Simulation summary

Compound  Symmetry  System  Functional  Remark  Result
MgZnSnSe4  No. 82  holes  HSE06 + spin-orbit coupling  -  Seebeck coefficient α for a doping density of 1e+18/cm³ at 900 K 711 μV/K; Seebeck coefficient α for a doping density of 1e+19/cm³ at 900 K 513 μV/K; Seebeck coefficient α for a doping density of 1e+20/cm³ at 900 K 320 μV/K; Seebeck coefficient α for a doping density of 1e+21/cm³ at 900 K 152 μV/K
CuInTiS4  No. 74  n-type carriers  r2SCAN + spin-orbit coupling  The undoped crystal's own electrons and holes change the coefficient by 10 μV/K or more up to 10¹⁹ per cm³ at 300 K, up to 10²⁰ at 600 K and up to 10²⁰ at 900 K, and the second set's often at heavier doping and lower temperature too. Those values, of which some even have their sign reversed, hang on the gap, and on giving electrons and holes the same relaxation time. r2SCAN can close a real gap. HSE06 gives these bands a gap of 0.58 eV  Seebeck coefficient α for a doping density of 1e+18/cm³ at 900 K 13 μV/K; Seebeck coefficient α for a doping density of 1e+19/cm³ at 900 K 6 μV/K; Seebeck coefficient α for a doping density of 1e+20/cm³ at 900 K -56 μV/K; Seebeck coefficient α for a doping density of 1e+21/cm³ at 900 K -94 μV/K
B2 strontium monoxide  -  n-type carriers  r2SCAN + spin-orbit coupling  -  Seebeck coefficient α for a doping density of 1e+18/cm³ at 900 K -653 μV/K; Seebeck coefficient α for a doping density of 1e+19/cm³ at 900 K -455 μV/K; Seebeck coefficient α for a doping density of 1e+20/cm³ at 900 K -261 μV/K; Seebeck coefficient α for a doping density of 1e+21/cm³ at 900 K -98 μV/K
Ge3As2P  No. 12  n-type carriers  r2SCAN + spin-orbit coupling  The undoped crystal's own electrons and holes change the coefficient by 10 μV/K or more up to 10¹⁸ per cm³ at 600 K and up to 10¹⁹ at 900 K, and the second set's often at heavier doping and lower temperature too. Those values hang on the gap, and on giving electrons and holes the same relaxation time. r2SCAN usually makes a gap too narrow. HSE06 gives these bands a gap of 0.98 eV  Seebeck coefficient α for a doping density of 1e+18/cm³ at 900 K -177 μV/K; Seebeck coefficient α for a doping density of 1e+19/cm³ at 900 K -456 μV/K; Seebeck coefficient α for a doping density of 1e+20/cm³ at 900 K -301 μV/K; Seebeck coefficient α for a doping density of 1e+21/cm³ at 900 K -138 μV/K
K2ZnCr4O14·2H2O  No. 2  n-type carriers  HSE06 + spin-orbit coupling  The electrons are so heavy that they may hop rather than move in bands, which the calculation assumes  Seebeck coefficient α for a doping density of 1e+18/cm³ at 900 K -821 μV/K; Seebeck coefficient α for a doping density of 1e+19/cm³ at 900 K -623 μV/K; Seebeck coefficient α for a doping density of 1e+20/cm³ at 900 K -424 μV/K; Seebeck coefficient α for a doping density of 1e+21/cm³ at 900 K -227 μV/K
Cd2SnGeP4  No. 82  n-type carriers  HSE06 + spin-orbit coupling  -  Seebeck coefficient α for a doping density of 1e+18/cm³ at 900 K -366 μV/K; Seebeck coefficient α for a doping density of 1e+19/cm³ at 900 K -190 μV/K; Seebeck coefficient α for a doping density of 1e+20/cm³ at 900 K -126 μV/K
layered double perovskite Cs4CdSb2Cl12  -  holes  HSE06 + spin-orbit coupling  -  Seebeck coefficient α for a doping density of 1e+18/cm³ at 900 K 720 μV/K; Seebeck coefficient α for a doping density of 1e+19/cm³ at 900 K 522 μV/K; Seebeck coefficient α for a doping density of 1e+20/cm³ at 900 K 323 μV/K; Seebeck coefficient α for a doping density of 1e+21/cm³ at 900 K 122 μV/K
CuGa2AsSe2  No. 119  n-type carriers  r2SCAN + spin-orbit coupling  The undoped crystal's own electrons and holes change the coefficient by 10 μV/K or more up to 10¹⁸ per cm³ at 600 K and up to 10¹⁹ at 900 K, and the second set's often at heavier doping and lower temperature too. Those values hang on the gap, and on giving electrons and holes the same relaxation time. r2SCAN usually makes a gap too narrow. HSE06 gives these bands a gap of 0.82 eV  Seebeck coefficient α for a doping density of 1e+18/cm³ at 900 K -97 μV/K; Seebeck coefficient α for a doping density of 1e+19/cm³ at 900 K -127 μV/K; Seebeck coefficient α for a doping density of 1e+20/cm³ at 900 K -123 μV/K
PtSe2  R-3m  electrons  HSE06 + spin-orbit coupling  -  Seebeck coefficient α for a doping density of 1e+18/cm³ at 900 K -340 μV/K; Seebeck coefficient α for a doping density of 1e+19/cm³ at 900 K -493 μV/K; Seebeck coefficient α for a doping density of 1e+20/cm³ at 900 K -326 μV/K; Seebeck coefficient α for a doping density of 1e+21/cm³ at 900 K -147 μV/K
SrMg5Sb4  No. 164  n-type carriers  HSE06 + spin-orbit coupling  -  Seebeck coefficient α for a doping density of 1e+18/cm³ at 900 K -362 μV/K; Seebeck coefficient α for a doping density of 1e+19/cm³ at 900 K -420 μV/K; Seebeck coefficient α for a doping density of 1e+20/cm³ at 900 K -230 μV/K; Seebeck coefficient α for a doping density of 1e+21/cm³ at 900 K -58 μV/K
strontium metatantalate  No. 12  holes  HSE06 + spin-orbit coupling  -  Seebeck coefficient α for a doping density of 1e+18/cm³ at 900 K 854 μV/K; Seebeck coefficient α for a doping density of 1e+19/cm³ at 900 K 656 μV/K; Seebeck coefficient α for a doping density of 1e+20/cm³ at 900 K 458 μV/K; Seebeck coefficient α for a doping density of 1e+21/cm³ at 900 K 263 μV/K
Ba6Ge2NF  No. 14  n-type carriers  HSE06 + spin-orbit coupling  -  Seebeck coefficient α for a doping density of 1e+18/cm³ at 900 K -248 μV/K; Seebeck coefficient α for a doping density of 1e+19/cm³ at 900 K -392 μV/K; Seebeck coefficient α for a doping density of 1e+20/cm³ at 900 K -226 μV/K; Seebeck coefficient α for a doping density of 1e+21/cm³ at 900 K -100 μV/K